Task: estimate the HSE06 on r²SCAN geometries result for a Ga atom (bonded to 4 O at 1.80 to 1.96 Å) in low-density non-crystalline InGaZnO₄ (mass density 5.24 g/cm³) (defect-free, melt-quenched sample 6) (remark: such values missed their lab check; a learned potential made the glass).
Answer: C_Q(⁷¹Ga) -26.0 MHz